* In3Nb2O4 (P-3m1): r2SCAN+rVV10 net magnetic moment μ 0.0 μB per atom
* rhombohedral TlAl3(BO3)4 (R32): r2SCAN+rVV10 compression modulus 206 GPa